Computed values

At the HSEsol level, the (100) surface of perovskite bismuth indate in Pna21, No. 33 (8.9 Å film) shows a conduction band minimum below the vacuum level of 3.34 eV.